{"formula": "ScC2", "sg": "C2/m", "xc": "r2SCAN meta-GGA", "DOS near EF (about ±0.2 eV) [states/eV per atom]": 0.090}
{"formula": "V3Mo2", "sg": "R-3m", "case": "+1.5% uniaxial strain along [11-20]", "xc": "GGA-PBEsol", "DOS near EF (about ±0.2 eV) [states/eV per atom]": 0.914, "energy relative to the unstrained structure [meV per atom]": 1.601, "σ_uniaxial (tensile > 0) [GPa]": 2.077}
{"formula": "Ti2VMo2", "sg": "R-3m", "case": "at 6 GPa", "xc": "MS2", "DOS near EF (about ±0.2 eV) [states/eV per atom]": 1.246}
{"formula": "Pb4La5", "sg": "C2/m, #12", "xc": "r2SCAN meta-GGA", "DOS near EF (about ±0.2 eV) [states/eV per atom]": 0.638}
{"formula": "Pt3W2", "sg": "I4/mmm, #139", "case": "cell parameters taken from V2Pt3", "xc": "SCAN", "DOS near EF (about ±0.2 eV) [states/eV per atom]": 0.715}
{"formula": "MoVSnS6", "sg": "P3m1, #156", "case": "at 4 gigapascals", "xc": "HSE06 hybrid DFT", "DOS near EF (about ±0.2 eV) [states/eV per atom]": 0.107, "spin polarisation of the electronic states near the Fermi level [%]": 36.11, "maximum site-projected spin moment [Bohr magnetons]": 1.214}
{"formula": "TiSnPtTe6", "sg": "Cm", "xc": "DFT-LDA", "DOS near EF (about ±0.2 eV) [states/eV per atom]": 0.379}
{"formula": "Tl4Se5Te", "sg": "I4/m", "case": "at 0.5 GPa", "xc": "vdW-DF", "DOS near EF (about ±0.2 eV) [states/eV per atom]": 0.532}
{"formula": "Na5CuN2", "sg": "I4/mmm", "case": "at 4 GPa", "xc": "r2SCAN meta-GGA", "DOS near EF (about ±0.2 eV) [states/eV per atom]": 0.324}
{"formula": "Al3Pt2Nb", "sg": "P4/mmm, #123", "xc": "r2SCAN meta-GGA", "DOS near EF (about ±0.2 eV) [states/eV per atom]": 0.397, "G_VRH [GPa]": 57.32, "E_Hill [GPa]": 155.8, "elastic stiffness coefficient c11 [GPa]": 239.0, "elastic stiffness coefficient c12 [GPa]": 147.8, "elastic stiffness coefficient c13 [GPa]": 163.4}
{"formula": "MnCoFe2Ni2", "sg": "P2/m", "case": "on the lattice of MnCoPt2Ni2", "xc": "r2SCAN meta-GGA", "DOS near EF (about ±0.2 eV) [states/eV per atom]": 0.692, "spin polarisation of the electronic states near the Fermi level [%]": -61.02, "maximum site-projected spin moment [Bohr magnetons]": 3.743}
{"formula": "Sc5P4S", "sg": "I4/mmm", "xc": "GGA-PBEsol", "DOS near EF (about ±0.2 eV) [states/eV per atom]": 0.202, "G_VRH [GPa]": 70.38, "E_Hill [GPa]": 172.7, "elastic stiffness coefficient c11 [GPa]": 193.4, "elastic stiffness coefficient c12 [GPa]": 88.68, "elastic stiffness coefficient c13 [GPa]": 34.10}
{"formula": "AlCo2Si2", "sg": "P-3m1, #164", "xc": "revTPSS", "DOS near EF (about ±0.2 eV) [states/eV per atom]": 0.293}
{"formula": "body-centered cubic molybdenum", "case": "(111) in-plane biaxial strain of -0.75%", "xc": "r2SCAN-L", "DOS near EF (about ±0.2 eV) [states/eV per atom]": 0.616, "mean Fermi velocity ⟨vF⟩ [10⁵ m/s]": 7.884, "energy relative to the unstrained structure [meV per atom]": 2.514, "average in-plane normal stress (+ tensile, − compressive) [GPa]": -3.285}
{"formula": "W2NbS5Te", "sg": "Cm, #8", "xc": "r2SCAN+rVV10", "DOS near EF (about ±0.2 eV) [states/eV per atom]": 0.330}
{"formula": "L10 RhV", "xc": "GGA-PBEsol", "DOS near EF (about ±0.2 eV) [states/eV per atom]": 1.079, "mean Fermi velocity ⟨vF⟩ [10⁵ m/s]": 4.435, "G_VRH [GPa]": 108.4, "E_Hill [GPa]": 285.4, "elastic stiffness coefficient c11 [GPa]": 458.0, "elastic stiffness coefficient c12 [GPa]": 118.6}